Simulation summary

[HSE06 (partly with r²SCAN force constants) + T-matrix and Boltzmann transport] gallium nitride (GaN), aluminum at an interstitial site (Alᵢ), charge state +3, free-carrier scattering neglected, defect concentration 1 × 10²⁰ cm⁻³, directionally averaged (remark: the same calculation in r2SCAN missed its lab check on dopants that give free carriers; the defect's scattering is probably a little low): phononic thermal conductivity kph at 200 K = 113 W/(m·K), phononic thermal conductivity kph at 400 K = 62.2 W/(m·K), phononic thermal conductivity kph at 600 K = 46.2 W/(m·K)
[DFT-r2SCAN] diamond-cubic Ge [Fd-3m], interstitial Cr, in its lowest form at each charge: relaxation volume for q = +1, EF at the VBM = 13.5 Å^3, relaxation volume of the defect with charge +1, electron chemical potential at the CBM = 21.0 Å^3, sensitivity of the defect formation energy to biaxial tensile strain in the (001) plane, charge state +1, electron chemical potential at the VBM = -79 meV/%, dE_f/dε (uniaxial stress ∥ [110], tensile ε > 0, q = +1, EF = E_VBM) = -39 meV/%
[ωB97M-V without VV10//ωB97X-D3(BJ)] gaseous Se(SiMe3)F, name: fluoro(trimethylsilyl)selenium (remark: not checked against measurements): rotationally averaged electronic polarisability in the static limit = 13.8 Å^3
[DFT-HSE06] tetragonal titanium beryllide, DFT-r2SCAN optimised crystal structure: average carrier speed at the Fermi level = 7.62 ×10⁵ m/s
[r²SCAN + harmonic transition-state theory] a regular O atom near the interface of amorphous HfO2 on amorphous InGaZn4O7, 3.7 Å into the amorphous HfO2 from interface 1, total charge +1, reaction: O-H → H on another O, sought towards the channel's middle (remark: one path at one site in one model; only H's modes are counted; no tunnelling; not checked against measurements): hydrogen-to-deuterium isotope effect on the forward reaction rate at 125 °C = 3.7, hydrogen-to-deuterium isotope effect on the forward reaction rate at 400 °C = 2.4, KIE (kH/kD) of the reverse reaction at 125 °C = 3.6, KIE (kH/kD) of the reverse reaction at 400 °C = 2.4
[PBE0-D3(BJ)//ωB97X-D3(BJ)] silylation channel of the gas-phase BCl₃ + SiH₄ reaction leading to BCl₂SiH₃ + HCl (remark: not checked against measurements): reaction enthalpy ΔHr (298 K) = 86.8 kJ/mol
[DFT-r2SCAN] amorphous InGaZnO_x (In/Ga/Zn molar ratio 5/1/3), In atom (bonded to 5 O; 3.95 Å from the defect) at interstitial H (charge -1; as a hydroxyl; nearest metals In at 2.5 Å, In at 2.6 Å, In at 2.6 Å, In at 2.7 Å and Zn at 3.4 Å) (remark: such values missed their lab check, which had only other elements; a learned potential made the glass; it may ionize in a larger cell; metals trap two of the electrons, and in HSE06 such forms are almost never as stable as charge +1; includes a lasting rearrangement of the glass; the sign means little, as η is near 1): quadrupole coupling constant C_Q of ¹¹⁵In = 240 MHz, quadrupolar asymmetry = 0.95
[HSE06 on r²SCAN geometries] amorphous form of In₂O₃, In atom (bonded to 4 O; 2.87 Å from the defect) at an O vacancy (charge 0; the missing O was bonded to 4 In; nearest metals In at 1.8 Å, In at 2.2 Å, In at 2.9 Å, In at 3.0 Å and In at 3.1 Å) (remark: such values missed their lab check, which had only other elements; a learned potential made the glass; it may ionize in a larger cell; includes a lasting rearrangement of the glass): quadrupole coupling constant C_Q of ¹¹⁵In = 217 MHz
[LAK + Landauer transport] (121) twinning boundary in the MnP-type phase of NiSi (remark: the same calculation in r2SCAN missed its lab check on pure metals' clean boundaries): specific resistance (resistance × area) = 1.69 fΩ m², ⟨R⟩, average electron reflection probability = 49.8 %, Landauer conductance divided by cross-sectional area = 0.2953 ×10¹⁵ S/m²
[ωB97X-D3(BJ)] gaseous PCl2Br, name: bromodichlorophosphine: harmonic wave number ν̃ of vibration 1 of 6 in order of increasing energy = 159 1/cm, harmonic wave number ν̃ of vibration 2 of 6 in order of increasing energy = 170 1/cm, harmonic wave number ν̃ of vibration 3 of 6 in order of increasing energy = 241 1/cm, harmonic wave number ν̃ of vibration 4 of 6 in order of increasing energy = 430 1/cm, harmonic wave number ν̃ of vibration 5 of 6 in order of increasing energy = 528 1/cm, harmonic wave number ν̃ of vibration 6 of 6 in order of increasing energy = 533 1/cm
[DFT-r2SCAN] low-density amorphous InGaZnO₄ (4.75 g/cm³), O atom (neighbours Zn at 1.92 Å (which has 4 O), In at 2.01 Å (5 O), In at 2.19 Å (2 O); 3.15 Å from the defect) at an O vacancy holding one H (charge -1; as H on metal; the missing O was bonded to 2 In and 1 Ga; nearest metals Ga at 1.9 Å, In at 2.0 Å, In at 3.1 Å, Zn at 3.1 Å and In at 3.8 Å) (remark: such values missed their lab check; a learned potential made the glass; it may ionize in a larger cell; metals trap two of the electrons, and in HSE06 such forms are almost never as stable as charge +1): oxygen-17 quadrupolar coupling C_Q = 4.66 MHz, quadrupolar asymmetry = 0.62
[RPBE on r²SCAN+rVV10 geometries] tetragonal (P4mm) KNbO₃(001) sandwiched between short-circuited Ir(001) electrodes, 17 cation planes thick, ending in NbO2, fcc Ir strained to fit the film, abrupt single-domain model (remark: not checked against measurements; sensitive to the k-mesh; carriers spilled into the film in r2SCAN+rVV10, so barriers and fields reflect a pinned band edge, not the interface): electric field in the film perpendicular to the interfaces (positive in the polarisation direction) = -2.1 MV/cm
[LAK on r²SCAN geometries] amorphous InGaZnO_x (In/Ga/Zn molar ratio 4/2/3), In atom (bonded to 7 O; to 6 O without the defect; 2.84 Å from the defect) at interstitial H (charge +1; as a hydroxyl; nearest metals In at 2.7 Å, Ga at 2.7 Å, In at 2.8 Å, In at 2.8 Å and Ga at 3.2 Å) (remark: such values missed their lab check, which had only other elements; a learned potential made the glass): quadrupole coupling constant C_Q of ¹¹⁵In = -202 MHz
[LAK on r²SCAN geometries] amorphous InGaZnO_x (In/Ga/Zn molar ratio 2/1/1), O atom (bonded to 3 In and 1 Zn; 3.22 Å from the defect) at interstitial H (charge -1; as a hydroxyl; nearest metals In at 2.7 Å, In at 2.8 Å, In at 2.9 Å, Ga at 2.9 Å and Ga at 2.9 Å) (remark: such values missed their lab check; a learned potential made the glass; metals trap two of the electrons, and in HSE06 such forms are almost never as stable as charge +1; includes a lasting rearrangement of the glass): oxygen-17 quadrupolar coupling C_Q = 1.36 MHz
[optB88-vdW//rev-vdW-DF2] TaH2Cp adsorbed on Si-terminated TaSi2(10-12) (remark: the same calculation in rev-vdW-DF2 missed its lab check; the surface itself rearranges): formation energy referenced to solid Ta and gas-phase CH₄ and H₂ = 3.00 eV
[rev-vdW-DF2] an adlayer of CH3 on Ir(111), 1.03 nm² cell: adsorption energy per adsorbate averaged over the adlayer, 10.7 per square nanometre, negative if bound = -1.74 eV